Calculated properties

compound	space group	case	theory	remark	result	measured
rhombohedral SiNH6F	R3m	under 0.5 GPa	r²SCAN+D3(BJ)	-	E_onset (α = 10 μm⁻¹) 7.111 eV; reflectivity R(λ = 589 nm) 5.047 %; refractive index n (λ = 589 nm) 1.579; imaginary refractive index (589 nm) 0.000; refractive index n (λ = 193 nm) 1.904; imaginary refractive index (193 nm) 0.024	-
trigonal Cd3ZnSeTe3	P3m1	-	LDA	-	E_onset (α = 10 μm⁻¹) 2.234 eV; reflectivity R(λ = 589 nm) 29.81 %; refractive index n (λ = 589 nm) 3.355; imaginary refractive index (589 nm) 0.394; refractive index n (λ = 193 nm) 1.414; imaginary refractive index (193 nm) 2.232	-
tetragonal PbBiSe2F	P4/nmm	using the BaBiSe2F cell parameters	PBEsol	-	E_onset (α = 10 μm⁻¹) 1.094 eV; reflectivity R(λ = 589 nm) 49.48 %; refractive index n (λ = 589 nm) 3.150; imaginary refractive index (589 nm) 2.778; refractive index n (λ = 193 nm) 0.974; imaginary refractive index (193 nm) 1.524	-
orthorhombic SbNO2F6	Cmmm	under 2 GPa	DD-r²SCANH	-	E_onset (α = 10 μm⁻¹) 10.07 eV; reflectivity R(λ = 589 nm) 2.921 %; refractive index n (λ = 589 nm) 1.412; imaginary refractive index (589 nm) 0.000; refractive index n (λ = 193 nm) 1.468; imaginary refractive index (193 nm) 0.000	-
monoclinic InLuGe2O7	C2/m	using the InScGe2O7 cell parameters	r²SCAN	doubtful: a control may not isolate what it is meant to, or may not be quite as described	E_onset (α = 10 μm⁻¹) 5.128 eV	-
rhombohedral TlTaF6	R-3m	-	DD-r²SCANH	-	E_onset (α = 10 μm⁻¹) 9.720 eV; reflectivity R(λ = 589 nm) 4.023 %; refractive index n (λ = 589 nm) 1.502; imaginary refractive index (589 nm) 0.000; refractive index n (λ = 193 nm) 1.608; imaginary refractive index (193 nm) 0.000	-
CS2	Cmce	at 2 GPa	HSE06+D3	-	E_onset (α = 10 μm⁻¹) 3.882 eV; reflectivity R(λ = 589 nm) 15.71 %; refractive index n (λ = 589 nm) 2.313; imaginary refractive index (589 nm) 0.000; refractive index n (λ = 193 nm) 0.355; imaginary refractive index (193 nm) 0.915	-
rhombohedral RbIF6	R-3m	-	HSE06	-	E_onset (α = 10 μm⁻¹) 5.109 eV; reflectivity R(λ = 589 nm) 5.686 %; refractive index n (λ = 589 nm) 1.626; imaginary refractive index (589 nm) 0.000; refractive index n (λ = 193 nm) 0.768; imaginary refractive index (193 nm) 0.009	-
tetragonal SiGe	P-4m2	-	AM05	-	E_onset (α = 10 μm⁻¹) 1.854 eV; reflectivity R(λ = 589 nm) 47.81 %; refractive index n (λ = 589 nm) 5.215; imaginary refractive index (589 nm) 1.159; refractive index n (λ = 193 nm) 0.740; imaginary refractive index (193 nm) 2.619	-
K2PdSe2	Cmc21	-	HSE06	-	E_onset (α = 10 μm⁻¹) 2.708 eV; refractive index n (λ = 589 nm) 2.686; refractive index n (λ = 193 nm) 1.485; imaginary refractive index (193 nm) 1.231	-
tetragonal Al2SbP	I-42d	-	r²SCAN	-	E_onset (α = 10 μm⁻¹) 2.651 eV; reflectivity R(λ = 589 nm) 30.59 %; refractive index n (λ = 589 nm) 3.465; imaginary refractive index (589 nm) 0.186; refractive index n (λ = 193 nm) 1.283; imaginary refractive index (193 nm) 2.528	-
zincblende MgSe	-	(001) biaxial strain, ε = -1.5%	mBJ	-	E_onset (α = 10 μm⁻¹) 5.102 eV; reflectivity R(λ = 589 nm) 12.16 %; refractive index n (λ = 589 nm) 2.071; imaginary refractive index (589 nm) 0.000; refractive index n (λ = 193 nm) 2.979; imaginary refractive index (193 nm) 1.810	unstrained MgSe (rock salt, Fm-3m): refractive index = 2.44 (at 589 nm)
triclinic C6H12N2O4	P-1	-	HSE06+D3	-	E_onset (α = 10 μm⁻¹) 4.932 eV; reflectivity R(λ = 589 nm) 5.622 %; refractive index n (λ = 589 nm) 1.622; imaginary refractive index (589 nm) 0.000; refractive index n (λ = 193 nm) 1.155; imaginary refractive index (193 nm) 0.027	-
cubic Ca4Ga6O12S	I-43m	-	PBEsol	-	E_onset (α = 10 μm⁻¹) 4.384 eV; reflectivity R(λ = 589 nm) 9.211 %; refractive index n (λ = 589 nm) 1.871; imaginary refractive index (589 nm) 0.000; refractive index n (λ = 193 nm) 1.741; imaginary refractive index (193 nm) 0.762	-
trigonal KNaZnCdSbP	P3m1	-	r²SCAN	-	E_onset (α = 10 μm⁻¹) 1.775 eV; reflectivity R(λ = 589 nm) 32.00 %; refractive index n (λ = 589 nm) 3.534; imaginary refractive index (589 nm) 0.480; refractive index n (λ = 193 nm) 1.198; imaginary refractive index (193 nm) 1.559	-
4H-SnS2	P6_3mc	under 6 GPa	rev-vdW-DF2	-	E_onset (α = 10 μm⁻¹) 1.981 eV; reflectivity R(λ = 589 nm) 39.28 %; refractive index n (λ = 589 nm) 4.222; imaginary refractive index (589 nm) 0.739; refractive index n (λ = 193 nm) 1.909; imaginary refractive index (193 nm) 2.687	SnS2 (P-3m1) at ambient pressure: refractive index = 2.16 (at 589 nm, least principal value)
α-quartz SiO2	P3221	+2.4% shear strain between [11-20] and [0001]	HLE17	-	E_onset (α = 10 μm⁻¹) 8.911 eV; reflectivity R(λ = 589 nm) 3.633 %; refractive index n (λ = 589 nm) 1.471; imaginary refractive index (589 nm) 0.000; refractive index n (λ = 193 nm) 1.573; imaginary refractive index (193 nm) 0.000	unstrained SiO2 (quartz, P3121): refractive index = 1.54 (rounded)
monoclinic Pb6S2SeTe3	C2/m	-	HSE06	-	E_onset (α = 10 μm⁻¹) 1.768 eV; reflectivity R(λ = 589 nm) 53.47 %; refractive index n (λ = 589 nm) 6.163; imaginary refractive index (589 nm) 1.292; refractive index n (λ = 193 nm) 0.854; imaginary refractive index (193 nm) 1.486	-
rhombohedral Sr8SnPbO12	R-3	+2% [11-20] uniaxial strain, lateral dimensions fixed	r²SCAN	-	E_onset (α = 10 μm⁻¹) 3.478 eV; reflectivity R(λ = 589 nm) 11.75 %; refractive index n (λ = 589 nm) 2.043; imaginary refractive index (589 nm) 0.000; refractive index n (λ = 193 nm) 1.967; imaginary refractive index (193 nm) 0.888	-
tetragonal In2SSe2	I4_1md	under 2 GPa	r²SCAN	-	E_onset (α = 10 μm⁻¹) 3.041 eV; reflectivity R(λ = 589 nm) 20.12 %; refractive index n (λ = 589 nm) 2.623; imaginary refractive index (589 nm) 0.091; refractive index n (λ = 193 nm) 1.813; imaginary refractive index (193 nm) 1.996	-
Sr2ZnF6	I4/mmm	-	PBEsol	-	E_onset (α = 10 μm⁻¹) 6.032 eV; reflectivity R(λ = 589 nm) 5.377 %; refractive index n (λ = 589 nm) 1.604; imaginary refractive index (589 nm) 0.000; refractive index n (λ = 193 nm) 1.834; imaginary refractive index (193 nm) 0.163	-
CuAu-type CuInS2	-	+1% [110] uniaxial strain, lateral dimensions fixed	rMS-RPBEl	-	E_onset (α = 10 μm⁻¹) 1.657 eV; reflectivity R(λ = 589 nm) 24.39 %; refractive index n (λ = 589 nm) 2.714; imaginary refractive index (589 nm) 0.752; refractive index n (λ = 193 nm) 1.885; imaginary refractive index (193 nm) 1.617	unstrained CuInS2 (chalcopyrite, I-42d): refractive index = 2.6
epsilon-Bi2O3	Pccn	-	HSE06	-	E_onset (α = 10 μm⁻¹) 4.127 eV; reflectivity R(λ = 589 nm) 15.84 %; refractive index n (λ = 589 nm) 2.322; imaginary refractive index (589 nm) 0.000; refractive index n (λ = 193 nm) 2.463; imaginary refractive index (193 nm) 1.532	Bi2O3 (α, P21/c): refractive index = 2.43 (at 589 nm)
monoclinic InGaB2As4	Cm	under 2.5 GPa	r²SCAN	-	E_onset (α = 10 μm⁻¹) 2.343 eV; reflectivity R(λ = 589 nm) 35.81 %; refractive index n (λ = 589 nm) 3.963; imaginary refractive index (589 nm) 0.252; refractive index n (λ = 193 nm) 1.624; imaginary refractive index (193 nm) 2.930	-
rhombohedral CuNbO3	R-3	-	r²SCAN	-	E_onset (α = 10 μm⁻¹) 1.452 eV; reflectivity R(λ = 589 nm) 41.19 %; refractive index n (λ = 589 nm) 3.390; imaginary refractive index (589 nm) 1.945; refractive index n (λ = 193 nm) 1.910; imaginary refractive index (193 nm) 1.389	-
monoclinic CuBSSe	Cc	-	sX-LDA	-	E_onset (α = 10 μm⁻¹) 3.583 eV; reflectivity R(λ = 589 nm) 24.30 %; refractive index n (λ = 589 nm) 2.944; imaginary refractive index (589 nm) 0.000; refractive index n (λ = 193 nm) 2.177; imaginary refractive index (193 nm) 1.339	-
hexagonal LiO	P6_3/mmc	+1.5% [1-100] uniaxial strain	TASK	-	E_onset (α = 10 μm⁻¹) 5.792 eV; reflectivity R(λ = 589 nm) 5.304 %; refractive index n (λ = 589 nm) 1.598; imaginary refractive index (589 nm) 0.000; refractive index n (λ = 193 nm) 1.796; imaginary refractive index (193 nm) 0.638	-
hexagonal ZrS2	P-6m2	-	rev-vdW-DF2	-	E_onset (α = 10 μm⁻¹) 1.042 eV; reflectivity R(λ = 589 nm) 23.95 %; refractive index n (λ = 589 nm) 2.551; imaginary refractive index (589 nm) 0.898; refractive index n (λ = 193 nm) 1.981; imaginary refractive index (193 nm) 1.964	ZrS2 (P-3m1): refractive index = 1.74 (at 589 nm, least principal value)
H6VO3F3	R3m	-	PBEsol	-	E_onset (α = 10 μm⁻¹) 4.943 eV; reflectivity R(λ = 589 nm) 5.430 %; refractive index n (λ = 589 nm) 1.608; imaginary refractive index (589 nm) 0.000; refractive index n (λ = 193 nm) 1.679; imaginary refractive index (193 nm) 0.161	-
orthorhombic NaCu3ZrSe2S2	Cmm2	-	r²SCAN	-	E_onset (α = 10 μm⁻¹) 2.804 eV; reflectivity R(λ = 589 nm) 25.18 %; refractive index n (λ = 589 nm) 3.008; imaginary refractive index (589 nm) 0.126; refractive index n (λ = 193 nm) 2.114; imaginary refractive index (193 nm) 1.485	-
orthorhombic InSe	Pnnm	-	HSE06	-	E_onset (α = 10 μm⁻¹) 2.119 eV; reflectivity R(λ = 589 nm) 41.16 %; refractive index n (λ = 589 nm) 4.538; imaginary refractive index (589 nm) 0.424; refractive index n (λ = 193 nm) 1.527; imaginary refractive index (193 nm) 2.241	-
orthorhombic Ga2PN	Amm2	-	mTASK	-	E_onset (α = 10 μm⁻¹) 2.732 eV; reflectivity R(λ = 589 nm) 23.92 %; refractive index n (λ = 589 nm) 2.898; imaginary refractive index (589 nm) 0.204; refractive index n (λ = 193 nm) 2.382; imaginary refractive index (193 nm) 2.530	-